Formula, Symmetry, Case, Method, Computed largest energy gap near the Fermi level [eV], Computed E_LUMO − E_HOMO [eV], experiment
YScO3 (yttrium scandium oxide), Imma, "Hf-for-Y substitution, 1 in 6", HSE06, 4.703, 0.000, "YScO3 (phase not stated): band gap 5.8 eV (film, co-sputtered on Ge)"